{"formula": "ordered Zn₀.₂₅Hg₀.₇₅Te", "sg": "Cm", "xc": "DFT-PBE", "remark": "doubtful: it includes the strain energy of another functional's geometry", "ΔHf [eV/atom]": -0.24}
{"formula": "InGaAl₂O₆", "sg": "Cm", "xc": "PBEsol+D3(BJ)", "remark": "doubtful: it includes the strain energy of another functional's geometry", "ΔHf [eV/atom]": -2.37}